Computed values

free-standing (110)-cut membrane of rutile-structured TiO$_{2}$ (P42/mnm) comprising 6 cationic layers, 2x1 cell, bare film, Gd-doped at 2 Ti sites with 1 O vacancy, cell area 38 Å², dopants in the 2nd cation layer
functional: r2SCAN+rVV10
remark: not checked against measurements
average effective coordination number of Gd: 6.8
mean distance from Gd to its bonded neighbours: 2.328 Å
mean Gd Bader charge: 2.12 e
Gd–Gd NN distance: 4.07 Å
minimum distance between Gd and the oxygen vacancy: 1.02 Å
average change in the vectors between bonded atoms far from any dopant: 0.04 Å